First-principles data

Q: What does r²SCAN give for Al2Cu2Se3S (space group No. 5)?
A: The calculated density is 4.50 g/cm^3, the energy relative to competing phases is 4 meV atom⁻¹ and the E_coh is 3.99 eV/atom.

Task: estimate the HSE06 result for tetragonal caesium azide (space group No. 140).
Answer: calculated E_g^dir 5.49 eV

Q: What does r²SCAN give for orthorhombic La2CoO4 (space group Cmce)?
A: The enthalpy of formation is -2.94 eV/atom.

Q: What does HSE06, without spin-orbit coupling give for ErGaO3 (space group P63cm) (remark: 4f levels left out)?
A: The calculated bandgap of the PV cell absorber is 4.73 eV.